Calculated properties

CsBa2AsH2 (space group P-3m1, #164) by r2SCAN+D3 => calculated density 4.19 g cm⁻³, formation energy ΔEcp relative to the most competing phases 71 meV per atom
Li3Sr3H7I2 (space group P4mm) by PBEsol => calculated density 3.32 g cm⁻³
BiICl2 (space group Pnma) by r2SCAN+D3 => average electron effective mass 0.69 m₀
yttrium gallium oxide (YGaO3) (space group R3c, #161) by HSE06 => theoretical minimum direct energy gap 5.76 eV
potassium fluoride (KF3) (space group R-3m, #166) by r2SCAN+rVV10 => ε(0) 6.9
Ca8Si19O40F12 (space group P1, #1) by PBEsol (remark: without LO-TO splitting) => highest optical phonon frequency at Γ 1201 cm^-1
strontium iridium nitride (SrIrN) (space group P4/mmm, #123) by r2SCAN => spin polarization of the current (negative for minority spin) 0.0 %, smallest principal value of the plasma frequency tensor 1.62 eV, ħω_p,max (r2SCAN) 10.03 eV, ρλ figure of merit 14.2 10⁻¹⁶ Ω m², product of bulk resistivity and mean free path along the most favourable axis 5.0 10⁻¹⁶ Ω m², ρλ figure of merit along the least favorable axis 164.0 10⁻¹⁶ Ω m²
monoclinic zinc molybdate by the Bethe-Salpeter equation (on r2SCAN's bands) => Bethe-Salpeter binding energy Eb of the first singlet exciton 0.404 eV, energy offset ΔE of the lowest optically bright exciton from the lowest singlet state 0.000 meV, first bright exciton's total oscillator strength 0.52 per nm³, E(S1) − E(T1) 108.8 meV
potassium strontium gold antimonide (KSrAu2Sb2) (space group P-3m1, #164) by phonons alone in PBEsol, at 300 K => electron mean free path at room temperature 16.9 nm
mercury arsenide (HgAs2) (space group P-3m1, #164) by r2SCAN+D4 => average electron effective mass 0.20 m₀
AuAl8 (space group Cmmm) by PBEsol, quasi-harmonic to first order => orientationally averaged linear TEC α at room temperature (GGA-PBEsol) 17.6 10⁻⁶/K, linear thermal expansivity α averaged from 300 K to 1000 K using the PBEsol functional 18.7 10⁻⁶/K, average Grüneisen parameter at room temperature (PBEsol) 2.00, thermal pressure coefficient αK_T at room temperature (PBEsol) 4.49 MPa/K
HoPd2Si2 (space group I4/mmm) by r2SCAN, quasi-harmonic to first order => mean linear thermal expansion coefficient at room temperature from r2SCAN 11.4 10⁻⁶/K, mean linear CTE (300–1000 K, r2SCAN) 12.0 10⁻⁶/K, r2SCAN-calculated mean Grüneisen constant at room temperature 2.08, thermal pressure coefficient αK_T at room temperature calculated with r²SCAN 4.75 MPa/K